{"compound": "a shorted capacitor of tetragonal (P4mm) PbTiO3 (001) between Co-ended CoAl(001) electrodes", "system": "17 cation planes thick, ending in PbO, CsCl-type CoAl strained to fit the film, abrupt single-domain model", "method": "r2SCAN+rVV10", "remark": "not checked against measurements; sensitive to spin; carriers spilled into the film in r2SCAN+rVV10, so barriers and fields reflect a pinned band edge, not the interface", "displacement field D in the middle of the film [μC cm⁻²]": 81.6}
{"compound": "heavily P-doped 4H-SiC (P6_3mc) with 2.08% substitution on the Si sublattice (1.0×10²¹ cm⁻³)", "system": "r2SCAN cell dimensions of the dopant-free crystal, periodic neutral dopants, k site 4-fold coordinated by C, local point group 3m, spin-orbit effects excluded", "method": "HSE06 on r2SCAN geometries", "remark": "this method missed its lab check; another form is close in energy, and other methods may prefer it", "Fermi level position with respect to the valence band edge (EF − Ev) [eV]": 3.435, "electron conductivity effective mass [m₀]": 0.429, "ħω_p [eV]": 1.80}
{"compound": "Si(100)-2×1 surface saturated with H–Si–Si–OH dimers, all oriented the same way within a row", "system": "N atom (bonded to 2 C and Zr; accepting an H bond from O; one of 4 alike) of intact adsorbed Zr(NMe2)4, 0.85 nm⁻² coverage", "method": "r2SCAN ΔSCF on r2SCAN+rVV10 geometries", "remark": "not checked against measurements; at best metastable, as a reacted form is lower", "N 1s binding energy shift with respect to N bound to 2 C and one Zr in gas-phase TDMAZr [eV]": -0.82, "initial-state N 1s binding-energy shift vs. N bound to 2 C and Zr in Zr(NMe2)4(g) [eV]": 0.26, "final-state (screening) part of the N 1s shift (relative to N bonded to 2 C and Zr in gaseous Zr(NMe2)4) [eV]": -1.08}
{"compound": "gaseous P4", "system": "name: tetraphosphorus", "method": "PBE0-D3(BJ)//ωB97X-D3(BJ)", "IE_v [eV]": 9.63}
{"compound": "shorted HfO2-based FeCAP (Pca21 phase, (111) orientation) with CoSi2(111) electrodes terminated by silicon", "system": "idealized single-domain stack with sharp interfaces, film of 6 cation planes, its in-plane lattice imposed on CoSi2 (CaF2 prototype), polarization taken as the change from cubic fluorite", "method": "PBEsol on r2SCAN+rVV10 geometries", "remark": "the same calculation in r2SCAN+rVV10 missed its lab check; the electrode is strained by up to 5.3%; includes any change in the interface's bonding", "electron barrier change ΔΦn upon polarization switching (away from the electrode minus toward it) [eV]": -0.27}
{"compound": "gas-phase dissociative electron attachment e⁻ + GeMe3(SiH3) → GeMe3 + SiH3⁻", "method": "PBE0-D3(BJ)//ωB97X-D3(BJ)", "remark": "not checked against measurements", "reaction threshold energy from thermochemistry at 0 K [eV]": 1.77}
{"compound": "Al(CH3CH(CH2)CH3)2* dissociation to Al(CH3CH(CH2)CH3)* + CH3CH(CH2)CH3* on the mixed Al/Co termination of CoAl(110)", "method": "RPBE//rev-vdW-DF2", "Ea from the adsorbed reactant [eV]": 0.02}
{"compound": "HN(CH3)2* → CH3NHCH2* + H* on the Si-terminated CoSi2(111) surface", "method": "optB88-vdW//rev-vdW-DF2", "remark": "the same calculation in rev-vdW-DF2 missed its lab check", "Ea from the adsorbed reactant [eV]": 1.40, "Ea,app (from the gas-phase reactant) [eV]": 0.14}
{"compound": "gas-phase reaction Y(MeCp)3 + H2O → Y(MeCp)2(OH) + MeCpH", "method": "ωB97M(2)//PBE0-D3(BJ)", "remark": "not checked against measurements; the saddle lies below the separated products; the barrier from the reactants' complex may be much higher", "ΔH‡ (298 K), one step, relative to separated reactants [kJ mol⁻¹]": 13.3}
{"compound": "gas-phase dissociation PhEt → CH2Ph + CH3", "system": "parent molecule: ethylbenzene", "method": "B2GP-PLYP-D3(BJ)//ωB97X-D3(BJ)", "remark": "not checked against measurements; spin-contaminated", "BDE(0 K) [eV]": 3.36}
{"compound": "a-InGaZnO (In:Ga:Zn = 2:1:1)", "system": "O atom (bonded to 3 In and 1 Zn at 2.01 to 2.21 Å), quenched sample no. 7, free of defects", "method": "r2SCAN with semicore states", "remark": "such values missed their lab check; a learned potential made the glass", "electric quadrupole coupling constant C_Q of the O-17 nucleus [MHz]": -1.50}
{"compound": "alpha-Si3N4", "space_group": "P31c", "system": "As on Si's site, on the 6c site with 4 N neighbours at a mean 1.74 Å", "method": "DD-RSH-CAM", "remark": "a further charge may be stable; this method missed its lab check", "maximum stable charge state, q_max [e]": 1, "lowest charge state that is stable [e]": -3}
{"compound": "rearranged fluorinated m-HfO2(-111) with surface F, after 0.8 O/nm² are each replaced by 2 F", "system": "reaction O(surface) + 2 HF(g) → 2 F(surface) + H2O(g), 1.31 nm² supercell", "method": "HSE06//r2SCAN+rVV10", "remark": "not checked against measurements; a rebuilt layer, which a real surface needn't reach", "coverage-averaged reaction energy, 0 → this coverage [eV]": -1.19}
{"compound": "the aqueous equilibrium [Zn(H2O)6]²⁺ + C2H3N ⇌ [Zn(C2H3N)(H2O)5]²⁺ + H2O", "system": "ligand, in any protonation state: acetonitrile", "method": "r2SCAN-D4/SMD//B3LYP-D4 with no outer waters", "remark": "the same calculation in ωB97M-V/SMD missed its lab check; the method's mean absolute error on like measurements is 8.8 log units", "common logarithm of the equilibrium binding constant at 25 °C": -0.4}
{"compound": "gas-phase abstraction Ru(CH3)Cp(CO)2 + H → Ru(CH2)Cp(CO)2 + H2", "method": "ωB97X-D3(BJ)", "Hirshfeld charge of Ru in the first product [e]": 0.33, "length of the new H-H bond in the second product [Å]": 0.76, "MBO(H–H) for the new bond in product 2": 1.00}
{"compound": "the gas-phase reaction Sc(MeCp)3 → Sc(cyclo[C(CH2)CHCHCHCH])(MeCp) + MeCpH", "system": "MeCpH: 1-methylcyclopentadiene", "method": "PBE0-D3(BJ)", "remark": "a bond opens before this saddle, over an unknown barrier", "abs(ν_imag) at the TS [1/cm]": 1090, "C–H distance in the transition state, breaking bond [Å]": 1.623, "Sc–C distance in the transition state, breaking bond [Å]": 2.607, "C–H distance in the transition state, forming bond [Å]": 1.354}